Simulation summary

AM05 gives neutral rhodium on the selenium site (Rh(Se)) in NaRhSe2 (space group R-3m) (calculated in a cell of 28 atoms) a cell spin magnetic moment of 1 Bohr magnetons and a maximum site-projected spin moment of 0.608 Bohr magnetons.

LDA gives a neutral Cs vacancy in CsGaBr4 (space group Pnma) (24-atom cell) (remark: doubtful) a cell spin magnetic moment of 0.330 Bohr magnetons and a maximum site-projected spin moment of 0.148 Bohr magnetons.

HSE gives SrPd2InSn (space group P4/nmm) a D(E) averaged from about 0.2 eV below to about 0.2 eV above EF of 0.469 states/eV per atom.

HISS+SOC predicts that the (10-10) surface of SrTe (space group P63/mmc) (15.9 Å film) (remark: doubtful: it includes the strain energy of another functional's geometry) has an E_surf of 0.48 J m⁻².

GGA-PBEsol predicts that niobium tin carbide (space group Cmcm) has a computed bandgap energy of 0.00 eV. Experiment gives Nb2SnC (P63/mmc) a band gap of 0 eV (a metal, no gap).

GGA-PBEsol predicts that the (10-10) surface plane of Hf2Pd3In (space group P-3m1) (12.0 Å thick layer) has a workfunction of 4.25 eV.

r²SCAN+D3(BJ) gives tellurium-site chlorine (Cl(Te)) in Nb2Se3Te (space group P-6m2) (1 of 6 replaced) an energy of substitution of -1.70 eV.

r²SCAN predicts that a neutral Pd vacancy (next to 2 In, 8 Pd and 2 W) in WPd6In (space group P4/mmm) (32-atom cell, from the pure elements) has a formation energy of 1.82 eV.

r²SCAN predicts that gold-site silver (Ag(Au)) (next to 12 Au) in PdAu7 (space group Fm-3m) (14.3% Ag substitution) has a D(E) averaged from about 0.4 eV below to about 0.4 eV above EF of 0.295 states/eV per atom.

HSE predicts that neutral scandium on the yttrium site (Sc(Y)) in YScCSe (space group R3m) (calculated in a cell of 64 atoms) has a computed maximum bandgap in the neighbourhood of the Fermi energy of 0.756 eV and a computed energy of the lowest unoccupied state relative to the highest occupied state of 0.756 eV.

r²SCAN+rVV10 gives Cd2SnO4 (space group C2/m) a computed bandgap energy of 1.06 eV.

HSE gives Nb2Ru (space group I4/mmm) a computed bandgap energy of 0.00 eV.

GGA-PBEsol gives the (10-10) surface plane of Sc3PdAl3Si2 (space group P-62m) (5.7 Å thick layer) an E_surf of 1.60 J m⁻².

r²SCAN predicts that the (100) surface of Hf2In5 (space group P4/mbm) (10.2 Å film) has an average nearest-neighbor distance of 2.966 Å, a film thickness (nucleus to nucleus) of 9.357 Å and a min. internuclear distance of 2.828 Å.

HSE gives a neutral zinc vacancy (V(Zn)) in MgZn3Se4 (space group P-43m) (calculated in a cell of 32 atoms) a computed maximum bandgap in the neighbourhood of the Fermi energy of 2.520 eV and a computed energy of the lowest unoccupied state relative to the highest occupied state of 0.000 eV.

r²SCAN gives the (110) surface plane of tungsten (space group Pm-3n) (11.6 Å thick layer) an E_surf of 3.85 J m⁻². When W (Im-3m) is measured, the mean surface energy is 2.9 J/m² (crystal-vapor).